Mg2ScZrAu2Ag2 [P-4m2] was studied in PBEsol, where its E_form equals -0.48 eV atom⁻¹.